First-principles data

- Cl6Rb2Re [Fm-3m]: r2SCAN calculated band gap 1.78 eV